Calculated properties

crystal & case & functional & remark & result \\
\hline
homogeneous gas reaction CrO2Cl2 + N2H4 → CrO(NH2NH)(OH)Cl2 (addition route) & - & PW6B95-D3(BJ)//ωB97X-D3(BJ) & not checked against measurements; spin-contaminated; hybrids probably favor this open-shell state too much & enthalpy change of the reaction at 298 K -130.5 kJ/mol \\
gas-phase OA reaction Ir(hfac)(CO)2 + CH3CH2I ⟶ Ir(C2H5)(hfac)I(CO)2 & hfac: hexafluoroacetylacetonate & r2SCAN-D4//ωB97X-D3(BJ) & the same calculation in ωB97M-V missed its lab check on transition metals' reaction enthalpies; the path may end in a higher isomer of the product & enthalpy change of the reaction at 298 K -69.8 kJ/mol \\
the gas-phase oxidative addition Ir(C2H4)(acac) + SiH2Cl2 → IrH(SiHCl2)(C2H4)(acac) & acac: acetylacetonate & ωB97M-V//ωB97X-D3(BJ) & this method missed its lab check on transition metals' reaction enthalpies & enthalpy change of the reaction at 298 K -262.6 kJ/mol; free enthalpy of reaction Δ_rG at 100 °C and 1 bar -193.2 kJ/mol; free enthalpy of reaction Δ_rG at 200 °C and 1 bar -174.0 kJ/mol; free enthalpy of reaction Δ_rG at 300 °C and 1 bar -154.9 kJ/mol; free enthalpy of reaction Δ_rG at 400 °C and 1 bar -135.9 kJ/mol \\
vapor-phase oxidative addition (OA) step Pt(CH2CHCH2)2 + GeH4 → PtH(CH2CHCH2)2(GeH3) & - & r2SCAN-D4//ωB97X-D3(BJ) & the same calculation in ωB97M-V missed its lab check on transition metals' reaction enthalpies & enthalpy change of the reaction at 298 K -22.2 kJ/mol \\
vapor-phase oxidative addition (OA) step RhH(CO)3 + CH3CH2I → RhH(C2H5)I(CO)3 & - & ωB97M-V//ωB97X-D3(BJ) & this method missed its lab check on transition metals' reaction enthalpies & enthalpy change of the reaction at 298 K -61.2 kJ/mol; free enthalpy of reaction Δ_rG at 100 °C and 1 bar 7.6 kJ/mol; free enthalpy of reaction Δ_rG at 200 °C and 1 bar 27.0 kJ/mol; free enthalpy of reaction Δ_rG at 300 °C and 1 bar 46.4 kJ/mol; free enthalpy of reaction Δ_rG at 400 °C and 1 bar 65.8 kJ/mol \\
the gas-phase protolysis TaH2Cp2(OH) + H2O → TaHCp2(OH)2 + H2 & - & r2SCAN-D4//ωB97X-D3(BJ) & the same calculation in ωB97M-V missed its lab check on transition metals' reaction enthalpies & enthalpy change of the reaction at 298 K -60.6 kJ/mol \\
the gas-phase protolysis Ta(CH3O)3F2 + CH3OH → Ta(CH3O)4F + HF & - & PW6B95-D3(BJ)//ωB97X-D3(BJ) & the same calculation in ωB97M-V missed its lab check on transition metals' reaction enthalpies & enthalpy change of the reaction at 298 K 30.2 kJ/mol \\
formation of Rh(CO)4 and HF from RhH(CO)4 and a free F atom via gas-phase abstraction & - & r2SCAN-D4//ωB97X-D3(BJ) & the same calculation in ωB97M-V missed its lab check on transition metals' reaction enthalpies & enthalpy change of the reaction at 298 K -276.7 kJ/mol \\
gas-phase reaction Rh(OH)2F4 + H2O → Rh(OH)3F3 + HF & - & PBE0-D3(BJ)//ωB97X-D3(BJ) & the same calculation in ωB97M-V missed its lab check on transition metals' reaction enthalpies & enthalpy change of the reaction at 298 K -8.3 kJ/mol \\
gas-phase reaction Al(CH3O)2F + CH3OH → Al(CH3O)3 + HF & - & r2SCAN-D4//ωB97X-D3(BJ) & - & enthalpy change of the reaction at 298 K 49.2 kJ/mol \\
Ti(CH3CH(CH3)O)4 + HCl → Ti(CH3CH(CH3)O)3Cl + CH3CH(CH3)OH (gas phase) & - & PW6B95-D3(BJ)//ωB97X-D3(BJ) & the same calculation in ωB97M-V missed its lab check on transition metals' reaction enthalpies & enthalpy change of the reaction at 298 K -27.2 kJ/mol \\
gas-phase reaction MoO2(acac)2 + C6H5OH → MoO(OC6H5)(acac)2(OH) & second reactant: a molecular model of a phenolic hydroxyl; surface modeled: an oxidised carbon mask, or a resist; acac: acetylacetonate & r2SCAN-D4//ωB97X-D3(BJ) (ωB97X-V for some structures) & not checked against measurements & enthalpy change of the reaction at 298 K 8.6 kJ/mol \\
gas-phase reaction of the precursor Ir(acac)(cod) with the co-reactant SiH2Cl2, giving Ir(SiH2Cl)(acac)(cod)Cl by oxidative addition & acac: acetylacetonate, cod: 1,5-cyclooctadiene & r2SCAN-D4//ωB97X-D3(BJ) & the same calculation in ωB97M-V missed its lab check on transition metals' reaction enthalpies & enthalpy change of the reaction at 298 K -24.0 kJ/mol \\
vapor-phase conversion of RhH2F4 and BH3 into RhH3F3 and BH2F by exchange of ligands & - & CCSD(T)//ωB97X-D3(BJ) & not checked against measurements; a species has a lower, rearranged form; a species is a high-lying quartet, not what would really form & enthalpy change of the reaction at 298 K -295.6 kJ/mol \\
gas-phase reaction CF2C(OH)CHC(CF3)OH → CF2C(O)CHC(CF3)OH + H & - & r2SCAN-D4//PBE0-D3(BJ) & not checked against measurements & reaction enthalpy Δ_rH at T = 298 K 267.3 kJ/mol \\
gas-phase reaction MoH2Cp2 + Si(OH)3(Si(OH)3) → MoH(Si(OH)3)Cp2 + SiH(OH)3 & second reactant: a molecular model of an oxygen vacancy, which is an Si-Si bond; surface modeled: silica & PBE0-D3(BJ)//ωB97X-D3(BJ) & not checked against measurements & enthalpy change of the reaction at 298 K -49.7 kJ/mol \\
gas-phase reaction Hf(CH3O)3F + HF → Hf(CH3O)2F2 + CH3OH & - & r2SCAN-D4//ωB97X-D3(BJ) & the same calculation in ωB97M-V missed its lab check on transition metals' reaction enthalpies & enthalpy change of the reaction at 298 K -46.6 kJ/mol \\
vapor-phase conversion of SiH2ClCH3 and AlH3 into SiH3Cl and AlH2(CH3) by exchange of ligands & - & r2SCAN-D4//ωB97X-D3(BJ) & not checked against measurements & enthalpy change of the reaction at 298 K 6.5 kJ/mol \\
gas-phase reaction TiI4 + HBr → TiBrI3 + HI & - & r2SCAN-D4//ωB97X-D3(BJ) & the same calculation in ωB97M-V missed its lab check on transition metals' reaction enthalpies & enthalpy change of the reaction at 298 K -11.1 kJ/mol \\
gas-phase reaction MoH2Cp2 + Si(NH2)(OSiH3)3 → MoH(NH2)Cp2 + SiH(OSiH3)3 & second reactant: a molecular model of an amino group on oxide; surface modeled: silicon oxynitride & ωB97M-V//ωB97X-D3(BJ) & not checked against measurements & enthalpy change of the reaction at 298 K 141.6 kJ/mol; free enthalpy of reaction Δ_rG at 100 °C and 1 bar 144.4 kJ/mol; free enthalpy of reaction Δ_rG at 200 °C and 1 bar 145.1 kJ/mol; free enthalpy of reaction Δ_rG at 300 °C and 1 bar 145.7 kJ/mol; free enthalpy of reaction Δ_rG at 400 °C and 1 bar 146.4 kJ/mol \\
protonolysis reaction Co(CH2CHCH2)(CO)3 + (CH3)3CNH2 → Co((CH3)3CNH)(CO)3 + CH3CHCH2 in the gas phase & - & PBE0-D3(BJ)//ωB97X-D3(BJ) & the same calculation in ωB97M-V missed its lab check on transition metals' reaction enthalpies; a ground state's spin is unsure & enthalpy change of the reaction at 298 K 57.8 kJ/mol \\
gas-phase oxidative addition TaHCp2 + PH3 → TaH2(PH2)Cp2 & - & ωB97M-V//ωB97X-D3(BJ) & this method missed its lab check on transition metals' reaction enthalpies; strong spin-orbit coupling is left out & enthalpy change of the reaction at 298 K -133.2 kJ/mol; free enthalpy of reaction Δ_rG at 100 °C and 1 bar -66.8 kJ/mol; free enthalpy of reaction Δ_rG at 200 °C and 1 bar -49.0 kJ/mol; free enthalpy of reaction Δ_rG at 300 °C and 1 bar -31.3 kJ/mol; free enthalpy of reaction Δ_rG at 400 °C and 1 bar -13.8 kJ/mol \\
the gas-phase protolysis Ga(C2H5)2F + HF → Ga(C2H5)F2 + C2H6 & - & PW6B95-D3(BJ)//ωB97X-D3(BJ) & - & enthalpy change of the reaction at 298 K -110.4 kJ/mol \\
MoO2I2(g) + HN(CH3)2(g) → MoO2(N(CH3)2)I(g) + HI(g) & - & PW6B95-D3(BJ)//ωB97X-D3(BJ) & the same calculation in ωB97M-V missed its lab check on transition metals' reaction enthalpies & enthalpy change of the reaction at 298 K 13.8 kJ/mol \\